At the r2SCAN+rVV10 level, Ni3P [P1] shows an average DOS within approximately ±0.4 eV of the Fermi level of 0.603 states/eV per atom.

At the HSE06 level, Se substituting for F in a sheet of UO2F2 (1 in 14) (remark: doubtful: the result may have an error that comes from the set-up or the analysis) shows an ionization potential (IP) of 8.6 eV.